First-principles data

r2SCAN meta-GGA gives In4YGaAl6N12 (space group P1) (remark: doubtful: it includes the strain energy of another functional's geometry) an energy of mixing from In2GaAl3N6 and In2YAl3N6 in the Cm structure of -0.423 meV/atom.